We ran ωB97M-V//PBE0-D3(BJ) on the gas-phase reaction InH2(vinyl) → InH3 + C2H2 (remark: not checked against measurements) and found that its enthalpy of activation, ΔH‡, at T = 298 K for one step is 210.0 kJ mol⁻¹, its Gibbs activation energy of the one-step reaction at 298 K and 1 bar is 212 kJ mol⁻¹, its Gibbs activation energy of the one-step reaction at 500 K and 1 bar is 213 kJ mol⁻¹ and its Gibbs activation energy of the one-step reaction at 700 K and 1 bar is 213 kJ mol⁻¹. We ran PBE0-D3(BJ) on the gas-phase reaction Zn(OiPr)2 + NH3 → Zn(NH2)(OiPr) + iPrOH (remark: not checked against measurements; the saddle lies below the separated products; the reactants first form a complex; the barrier from the reactants' complex may be much higher) and found that its enthalpy of activation at 298 K (one step, relative to separated reactants) is -10.9 kJ mol⁻¹ and its ΔS_act at 298 K, 1 bar (one step, reactants at infinite separation) is -157 J/(mol K). We ran ωB97M(2)//PBE0-D3(BJ) on the gas-phase reaction Ru(acac)3 + H2 → RuH(acac)2 + Hacac (acac: acetylacetonato) (remark: not checked against measurements; the saddle lies below the separated products; oxidative addition wasn't searched) and found that its enthalpy of activation at 298 K (one step, relative to separated reactants) is 115.0 kJ mol⁻¹. When the gas-phase protolysis Ru(CH3)Cp(CO)2 + N2H4 → Ru(NH2NH)Cp(CO)2 + CH4 is calculated with PW6B95-D3(BJ)//ωB97X-D3(BJ) (remark: the same calculation in ωB97M-V missed its lab check on activation energies), the activation enthalpy ΔH‡ at 298 K for the singlet pathway from isolated reactants is 178.0 kJ mol⁻¹. When the gas-phase reaction HfCl4 + SiH(NH2)3 → HfHCl3 + SiCl(NH2)3 (second reactant: a molecular model of a hydride on nitride; surface modeled: silicon nitride) is calculated with CCSD(T)//ωB97X-D3(BJ) (remark: not checked against measurements; the saddle lies below the separated products; another of the model's groups binds in the highest saddle, which may lie too low; a lower saddle may exist; its basis overbinds saddles with such heavy atoms, so the barrier is probably too low), the activation enthalpy ΔH‡ at 298 K for the singlet pathway from isolated reactants is -1.0 kJ mol⁻¹. When the gas-phase reaction TiCp2Cl2 + H2O → TiCp2Cl(OH) + HCl is calculated with PBE0-D3(BJ) (remark: not checked against measurements; the barrier from the reactants' complex may be much higher), the enthalpy of activation at 298 K (one step, relative to separated reactants) is 87.0 kJ mol⁻¹ and the ΔS_act at 298 K, 1 bar (one step, reactants at infinite separation) is -160 J/(mol K). We ran r2SCAN-D4//PBE0-D3(BJ) on the gas-phase reaction Al(iPr-amd)(C2H5)2 → Al(CH3CH(CH3)NC(CH2)NCH(CH3)CH3)(C2H5) + C2H6 (iPr-amd: N,N'-diisopropylacetamidinate) (remark: the same calculation in ωB97M-V missed its lab check on main-group barriers) and found that its ΔH‡ at 298 K for one step is 234.6 kJ mol⁻¹. We ran r2SCAN-D4//ωB97X-D3(BJ) on the gas-phase addition of HCHO to RuO4 to form RuO2(HCOO)(OH) (remark: not checked against measurements; spin-contaminated; part of the path wasn't followed, so the barrier may be higher) and found that its activation enthalpy ΔH‡ at 298 K for the singlet pathway from isolated reactants is 11.6 kJ mol⁻¹. We ran PBE0-D3(BJ) on the gas-phase reaction HfCl3(OEt) → HfHCl3 + MeCHO (remark: not checked against measurements; the saddle lies below the separated products) and found that its enthalpy of activation, ΔH‡, at T = 298 K for one step is 217.5 kJ mol⁻¹ and its entropy of activation at 298 K and 1 bar (one step) is -3 J/(mol K). We ran PBE0-D3(BJ)//ωB97X-D3(BJ) on the gas-phase ligand exchange Ru(C2H5)Cp(CO)2 + SiCl4 → RuCpCl(CO)2 + SiCl3CH2CH3 (remark: not checked against measurements; part of the path wasn't followed, so the barrier may be higher) and found that its activation enthalpy ΔH‡ at 298 K for the singlet pathway from isolated reactants is 141.5 kJ mol⁻¹. When the gas-phase silylation TaF5 + Si2Cl6 → Ta(SiCl3)F4 + SiCl3F is calculated with PBE0-D3(BJ)//ωB97X-D3(BJ) (remark: not checked against measurements), the activation enthalpy ΔH‡ at 298 K for the singlet pathway from isolated reactants is 123.2 kJ mol⁻¹. We ran PBE0-D3(BJ)//ωB97M-V on the gas-phase reaction Mo(NtBu)2(Me-amd)2 + NH3 → Mo(NtBu)2(NH2)(Me-amd) + HMe-amd (Me-amd: N,N'-dimethylacetamidinato) (remark: not checked against measurements; the saddle lies below the separated products; the barrier from the reactants' complex may be much higher) and found that its enthalpy of activation at 298 K (one step, relative to separated reactants) is 14.4 kJ mol⁻¹.